We ran r2SCAN with half a core hole on an O atom (neighbours Ga at 1.93 Å (which has 5 O), In at 2.07 Å (6 O), In at 2.19 Å (6 O)) in In-Ga-Zn oxide (amorphous, 3:1:1 metal atomic ratio) (pristine, quenched model 7, 1 eV broadening, energies calibrated against the measured ZnO peak) (remark: not checked against measurements; a learned potential made the glass) and found that its oxygen K-edge photoabsorption cross section at peak 1 of 3 is 0.98 Mb, its σ_abs at O K-edge peak 2 of 3 is 0.87 Mb and its oxygen K-edge X-ray absorption cross section at peak 3 of 3 is 0.73 Mb. When an Zr atom dissolved interstitially in amorphous Pd₈₀Si₂₀ (largest interstitial voids as initial sites, relaxed, arithmetic mean over sites) is calculated with RPBE on r2SCAN geometries (remark: the same calculation in r2SCAN missed its lab check; a learned potential made the glass; other atoms move most in some hops; single hops understate the barrier to diffusion), the Em of the easiest single hop is 0.79 eV. When the N₂H₄* → 2 NH₂* reaction on the (111) facet of Ir carrying 1.2 EtCp ligands per nm² (periodic surface cell of 1.61 square nanometres) is calculated with harmonic transition-state theory on r2SCAN+rVV10//rev-vdW-DF2 (remark: the same calculation in rev-vdW-DF2 missed its lab check on clean surfaces' barriers; any barrier to entering the layer is left out), the common logarithm of the reaction probability per surface collision from the gas phase at 300 °C, layer blocking not included is 0.0. We ran RPBE//r2SCAN+rVV10 on the reaction Ga* + 3 F* + HBr(g) → GaF2Br(g) + HF(g) at the added Ga atom (originally bonded to 6 F) on GaF₃(011̄2) with an extra GaF₃ formula unit (in-plane supercell area: 2.01 nm2) (remark: r2SCAN+rVV10 missed its lab check on which materials etch) and found that its net reaction energy per atom removed is 0.39 eV. When a C atom (in C6H6N; bonded to H and 2 C, and to Co of the surface; one of 2 alike) of the adsorbed product of the step aniline → NHPh* + H* (aniline dissociates at a bond to H) on bare Co(0001) (coverage 1.19 per nm²) is calculated with PBEsol ΔSCF on r2SCAN+rVV10 geometries (remark: not checked against measurements; the product may have lower forms), the core-level C 1s binding-energy shift (relative to C bonded to H and 2 C in gaseous aniline, C-C 1.39 to 1.40 Å, after adding the adsorbate-free surface's work function) is -0.45 eV. We ran LAK on r2SCAN geometries on an O atom (bonded to 2 In and 2 Zn; 2.63 Å from the defect) at an O vacancy holding two H (charge +2; as one H on metal and a hydroxyl; the missing O was bonded to 2 In and 2 Zn; nearest metals In at 2.1 Å, In at 2.1 Å, Zn at 2.2 Å, Zn at 2.5 Å and Ga at 3.4 Å) in amorphous InGaZnO₄ quenched at 3 K/ps (remark: such values missed their lab check; a learned potential made the glass; the sign means little, as η is near 1) and found that its ¹⁷O quadrupole coupling C_Q (eQV_zz/h) is 1.54 MHz. When a Ga atom (with a share of the trapped electrons; neighbours O at 1.86, 1.93 and 1.94 Å; nearest metal Ga at 2.51 Å; 2.6 Å from the defect) at interstitial H (charge -1; as a hydroxyl; nearest metals Zn at 2.5 Å, Ga at 2.5 Å, Ga at 2.5 Å, Ga at 2.6 Å and Ga at 2.8 Å) in amorphous Ga-Zn-O with Ga:Zn = 5:1 is calculated with DFT (r2SCAN) (remark: such values missed their lab check; a learned potential made the glass; metals trap two of the electrons; includes a lasting rearrangement of the glass; the sign means little, as η is near 1), the nuclear quadrupole coupling constant C_Q of ⁷¹Ga is -20.4 MHz and the EFG tensor asymmetry is 0.94. We ran DD-PBE0 on HSE06 geometries on O on the N site paired with Si on the Al site in wurtzite AlN (space group No. 186) (charge +1, spin 1/2, about Cs symmetry, nucleus: Si with 3 N at 1.78 Å, part of the defect and with the most spin) (remark: this charge is never the stable one) and found that its Voronoi spin population of the atom is 0.502 electrons. When an interstitial Au atom in corundum (Al₂O₃) (charge 0, spin 1/2, about C1 symmetry, nucleus: Al with 5 O at 1.77 to 1.99 Å, 2.41 Å from the atom with the most spin) is calculated with r2SCAN on HSE06 geometries (remark: this charge is never the stable one; the sign means little, as η is near 1), the ²⁷Al quadrupolar coupling constant is 5.66 MHz. When the recoil ejection of Cl from the surface of Si(111), with one H on each top Si atom, then modified (added HCl: 3.5 per nm²) (kick along the outward normal to the Cl atom, which has 1 Cl-Si bond to the surface and is outermost, 1.15 nm² cell at 0 K) is calculated with r2SCAN molecular dynamics (remark: not checked against measurements), the estimated outward kinetic energy of the ejected Cl₃Si after a recoil of 4.271 eV is 0.13 eV, the estimated outward kinetic energy of the ejected Cl₃Si after a recoil of 4.506 eV is 0.26 eV, the estimated outward kinetic energy of the ejected Cl₃Si after a recoil of 5.015 eV is 0.42 eV, the estimated outward kinetic energy of the ejected Cl₃Si after a recoil of 5.582 eV is 0.48 eV, the estimated outward kinetic energy of the ejected Cl₃Si after a recoil of 6.107 eV is 0.61 eV and the estimated outward kinetic energy of the ejected Cl₃Si after a recoil of 6.443 eV is 0.37 eV. We ran ωB97M-V//ωB97X-D3(BJ) on the formation of In(CH₂)(CH₃)₂ and HBr from In(CH₃)₃ and a free Br atom via gas-phase abstraction and found that its enthalpy change of the reaction at 298 K is 60.7 kJ mol⁻¹, its reaction Gibbs energy ΔrG at 100 °C and 1 bar is 49.4 kJ mol⁻¹, its reaction Gibbs energy ΔrG at 200 °C and 1 bar is 45.7 kJ mol⁻¹, its reaction Gibbs energy ΔrG at 300 °C and 1 bar is 41.9 kJ mol⁻¹ and its reaction Gibbs energy ΔrG at 400 °C and 1 bar is 37.9 kJ mol⁻¹. We ran rev-vdW-DF2 on the decomposition of surface-bound SiH₃Cl to surface-bound SiH₃ and Cl on Si-terminated CoSi₂(111) bearing an Cl precoverage of 9.9 per nm² (periodic surface cell of 1.12 square nanometres) (remark: the layer has a lower arrangement that the search missed; the saddle has no imaginary mode on a rigid slab; the layer rearranges into a higher form than its reference, and a lower one may exist; may include a further rebuilding of the surface; DFT didn't follow the whole path) and found that its r(Si···Cl) of the scissile bond in the transition structure is 3.08 Å, its Q_ads^TS (Bader, net) is -0.54 e and its ΔZPE‡ (forward) is 0.04 eV. When HfCp(NMe2)3 adsorbed on bare θ-TaN(0001), ending in Ta (molecularly adsorbed at 1.12 per nm²) is calculated with r2SCAN+rVV10 (remark: partly dissociated, with a bond stretched by over 18%; the surface is metastable, as it has a lower form), the Bader charge on the adsorbate (net, positive for electron loss) is -2.16 e. When an O atom (bonded to 3 In; 3.76 Å from the defect) at an O vacancy (charge +2; the missing O was bonded to 2 In and 1 Ga; nearest metals Ga at 2.0 Å, In at 2.3 Å, In at 2.6 Å, Ga at 2.9 Å and Ga at 3.7 Å) in amorphous In-Ga oxide (In:Ga = 2:1) is calculated with HSE06 on r2SCAN geometries (remark: such values missed their lab check; a learned potential made the glass), the ¹⁷O quadrupole coupling C_Q (eQV_zz/h) is 6.52 MHz. When the band of the less bonded S-H stretch of hydrogen-bonded SH2 bonded to Zn (one mode per cell) on zinc-blende ZnS(110), with one H2S for each top Zn, a third of them split into SH and H (1.2 nm² cell) is calculated with r2SCAN+rVV10 (remark: not checked against measurements), the infrared band strength per cell for out-of-plane polarisation is 0.7 km/mol. We ran r2SCAN+rVV10 on the reaction O-H* + O-Pd(hfac)* → (O)2Pd* + Hhfac (later ligand exchange; following O-H* + Pd(hfac)2 → O-Pd(hfac)* + Hhfac; the grafted Pd is bonded to one O and one OH of the surface) on amorphous SiO2 with 4.1 OH per nm² (1.45 nm² cell) (remark: one patch of a glass that a learned potential made) and found that its slab HOMO energy vs. vacuum before reaction is -6.66 eV, its E_LUMO of the slab vs. vacuum (before the step) is -3.94 eV and its change in the slab's outward dipole per supercell on going from the initial surface to the saddle point is 0.32 e Å.